Simulation summary

Pb-doped In₂O₃ (Ia-3, 9.5×10²⁰ cm⁻³, 3.12% of In sites substituted), periodic array of neutral dopants, site beside 6 O, at the undoped r2SCAN lattice, a competing form, moved to the site beside 6 O, site symmetry -3 | DFT (r2SCAN) (remark: not checked against measurements) | energy relative to the preferred form with site symmetry 2 0.04 eV | mean nearest-neighbor distance of Pb 2.250 Å | displacement of Pb from the lattice site 0.00 Å